According to r²SCAN+rVV10, the etch step (*C)2Si(OH)2 + H2O(g) → (*C)Si(OH)3 + *CH (H2O breaking the Si-C back bond; once the site has reacted with 1 H2O) on H-covered 4H-SiC(0001) with one adatom bound to each topmost Si (lateral cell size: 0.98 nm²) (remark: on the hexagonally stacked one of this polytype's two terraces) has a product Si-O bond length (new bond) of 1.63 angstrom and a product C-H bond length (new bond) of 1.08 angstrom.